compound & symmetry & case & functional & remark & result \\
\hline
In$_5$Zr$_2$Mg & #55 & Cd on the In site (site 2 of 3), sublattice concentration 1/20 & DFT-PBEsol & - & electronic density of states near the Fermi level (within about 0.4 eV) 0.385 states/eV per atom \\
Ga$_2$ZnZr & #123 & neutral Zr monovacancy, 32-atom simulation cell & hybrid DFT (HSE06) & - & electronic density of states near the Fermi level (within about 0.4 eV) 0.259 states/eV per atom \\
TiZr$_2$C$_2$ & #12 & neutral Zr monovacancy (5-fold site), 30-atom simulation cell & DFT-PBEsol & - & electronic density of states near the Fermi level (within about 0.4 eV) 0.586 states/eV per atom \\
V2CrCo & P4/mmm & - & DFT (r2SCAN) & doubtful & electronic density of states near the Fermi level (within about 0.4 eV) 0.765 states/eV per atom; spin polarization ratio near the Fermi energy 64.07 %; highest spin moment of any atom 1.257 μ_B \\
Pd$_2$TiSc & #123 & - & hybrid DFT (HSE06) & - & electronic density of states near the Fermi level (within about 0.4 eV) 0.698 states/eV per atom \\
SnScTe & #129 & In on the Sc site, sublattice concentration 1/8 & mBEEF & - & electronic density of states near the Fermi level (within about 0.4 eV) 0.483 states/eV per atom \\
Ni4ZnAl3 & P4/mmm & - & HSEsol & - & electronic density of states near the Fermi level (within about 0.4 eV) 0.319 states/eV per atom \\
Cu$_2$Pt$_9$W & #123 & neutral Pt monovacancy (site 1 of 4), 48-atom simulation cell & DFT-PBEsol & - & electronic density of states near the Fermi level (within about 0.4 eV) 0.913 states/eV per atom \\
Pb$_3$Zr$_5$ & #193 & neutral H interstitial, 32-atom simulation cell & DFT-PBEsol & - & electronic density of states near the Fermi level (within about 0.4 eV) 0.759 states/eV per atom \\
CuIr$_3$Hf$_4$ & #25 & Mn on the Cu site, sublattice concentration 1/4 & DFT (r2SCAN) & - & electronic density of states near the Fermi level (within about 0.4 eV) 0.624 states/eV per atom \\
W$_4$V$_5$ & #164 & Nb on the W site (next to 8 V), sublattice concentration 1/16 & r2SCAN+SOC & - & electronic density of states near the Fermi level (within about 0.4 eV) 1.007 states/eV per atom \\
SnNi$_2$U$_2$ & #127 & Co on the Ni site, 12.5% Co substitution & LDA+SOC & - & electronic density of states near the Fermi level (within about 0.4 eV) 2.147 states/eV per atom; net magnetic moment of the simulation cell (spin only) 3.261 μ_B; highest spin moment of any atom 0.430 μ_B; largest single-atom μ$_{orb}$ (magnitude) 0.383 μ_B \\
Zn$_2$Ca$_2$Sr & #12 & La on the Sr site, sublattice concentration 1/5 & SOGGA & - & electronic density of states near the Fermi level (within about 0.4 eV) 0.890 states/eV per atom \\
WFr$_2$OCl$_5$ & #107 & S on the O site, sublattice concentration 1/4 & hybrid DFT (HSE06) & - & electronic density of states near the Fermi level (within about 0.4 eV) 0.293 states/eV per atom \\
B2 W$_{0.5}$Mo$_{0.5}$ & - & Ta on the W site, sublattice concentration 1/16 & DFT-PBEsol & - & electronic density of states near the Fermi level (within about 0.4 eV) 0.528 states/eV per atom \\
ZrNbNiP & P21/m & neutral Zr vacancy, 32-atom cell & hybrid DFT (HSE06) & - & electronic density of states near the Fermi level (within about 0.4 eV) 0.541 states/eV per atom \\
Chevrel-phase YMo6S8 & R-3 & neutral S vacancy (next to 3 Mo and 1 Y), 30-atom cell & GFN1-xTB (tight binding) & - & electronic density of states near the Fermi level (within about 0.4 eV) 0.702 states/eV per atom \\
Au$_7$Pd$_3$ & #12 & Pt on the Au site (site 3 of 4), 14.3% Pt substitution & hybrid DFT (HSE06) & - & electronic density of states near the Fermi level (within about 0.4 eV) 0.321 states/eV per atom \\
ordered Zr$_{0.5}$Ti$_{0.5}$PdCuAl & #115 & vanadium on the Ti site, sublattice concentration 1/4 & DFT-PBEsol & - & electronic density of states near the Fermi level (within about 0.4 eV) 0.433 states/eV per atom \\
Zn$_3$Sr$_4$Ge & #25 & neutral Ge monovacancy, 32-atom simulation cell & vdW-DF & - & electronic density of states near the Fermi level (within about 0.4 eV) 0.767 states/eV per atom \\
AuAgRh$_2$Ba$_4$N$_2$ & #139 & - & optB88-vdW & - & electronic density of states near the Fermi level (within about 0.4 eV) 0.427 states/eV per atom; G$_H$ 29.85 GPa; modulus of elasticity (Hill average) 77.04 GPa; polycrystalline Poisson's ratio ν (Hill average) 0.290; polycrystalline longitudinal elastic wave velocity v$_l$ 3.807 km/s; v$_t$ (polycrystal) 2.069 km/s \\
MoNb$_2$SnS$_8$ & #156 & - & DFT-PBEsol & doubtful: a missing or small moment may come from starting with too little spin, or none & electronic density of states near the Fermi level (within about 0.4 eV) 0.430 states/eV per atom; highest spin moment of any atom 0.000 μ_B \\
Nb8As3P5 & Pmm2 & - & DFT-PBEsol & - & electronic density of states near the Fermi level (within about 0.4 eV) 0.279 states/eV per atom; G$_H$ 108.4 GPa; modulus of elasticity (Hill average) 273.9 GPa; polycrystalline Poisson's ratio ν (Hill average) 0.263 \\
SnPtMg & #189 & Al on the Pt site (next to 3 Mg and 6 Sn), sublattice concentration 1/9 & DFT (r2SCAN) & - & electronic density of states near the Fermi level (within about 0.4 eV) 0.322 states/eV per atom \\
Co$_3$Fe$_3$Mn & #42 & Cr on the Mn site, 25% Cr substitution & DFT (LDA) & doubtful & electronic density of states near the Fermi level (within about 0.4 eV) 1.351 states/eV per atom; spin polarization ratio near the Fermi energy -27.00 %; net magnetic moment of the simulation cell (spin only) 49.46 μ_B; highest spin moment of any atom 2.392 μ_B \\
CuRh$_3$Ca$_2$Sb$_4$ & #115 & - & hybrid DFT (HSE06) & - & electronic density of states near the Fermi level (within about 0.4 eV) 0.399 states/eV per atom \\
Pt$_2$B & #70 & neutral Pt self-interstitial, 24-atom simulation cell & DFT-PBEsol & - & electronic density of states near the Fermi level (within about 0.4 eV) 0.369 states/eV per atom \\
BiSn$_4$Au$_3$Ba$_2$ & #115 & neutral Ba self-interstitial, 30-atom simulation cell & hybrid DFT (HSE06) & - & electronic density of states near the Fermi level (within about 0.4 eV) 0.330 states/eV per atom \\
ordered Mg$_{0.5}$Zn$_{0.25}$Hg$_{0.25}$F & #10 & - & r2SCAN+SOC & - & electronic density of states near the Fermi level (within about 0.4 eV) 0.116 states/eV per atom \\
Rh$_3$BaGe$_2$ & #191 & Al on the Ge site, sublattice concentration 1/12 & hybrid DFT (HSE06) & - & electronic density of states near the Fermi level (within about 0.4 eV) 0.288 states/eV per atom \\
InCuNi$_2$ & #119 & - & DFT-PBEsol & - & electronic density of states near the Fermi level (within about 0.4 eV) 0.772 states/eV per atom \\
IrV$_2$Ti & #131 & neutral vanadium antisite on the Ir site, 32-atom simulation cell & HSE12s & - & electronic density of states near the Fermi level (within about 0.4 eV) 0.652 states/eV per atom \\